First-principles data

the reaction Ru(dmpd)2* + O* → Ru(dmpd)* + CH3C(CH2)CHC(CH2)(CH3)O* on Ru(10-15), dmpd: 2,4-dimethylpentadienyl
functional: r2SCAN+rVV10//rev-vdW-DF2
remark: the same calculation in rev-vdW-DF2 missed its lab check; a much lower path may exist; only an estimate, as no saddle converged
energy barrier measured from the isolated adsorbed reactants: 2.87 eV

surface reaction CCCHCHCC(ads) + O(ads) → CCCHCCC(ads) + OH(ads) on Mo(321)
functional: r2SCAN+rVV10//rev-vdW-DF2
remark: the same calculation in rev-vdW-DF2 missed its lab check; a much lower path may exist
energy barrier measured from the isolated adsorbed reactants: 2.12 eV